Computed values

Formula; Space group; System; Functional; Remark; Result
Ta2N (ditantalum nitride); #162; W_i defect; DFT-r2SCAN; "not checked against measurements; a lower, disordered structure isn't counted; it pushes an atom of N off its site"; dissolution energy of W, referenced to bulk W 9.06 eV
extra Ga atom in organosilicate glass (SiCOH) with one methyl group to three Si; -; charge +2, Fermi level at mid-gap, mean over cells' lowest sites; PBEsol on r²SCAN geometries; "not checked against measurements; the glass is a bond-switching model"; "dissolution energy relative to bulk Ga 4.54 eV; solution energy relative to an isolated Ga atom 1.47 eV"